compound  space group  theory  spin polarisation of current [%]
CoO6RhTa  No. 102  r²SCAN+U  -100
Sr4Ag  I4/m  r²SCAN  -4
Ba3AsS  P21/m  r²SCAN+rVV10  5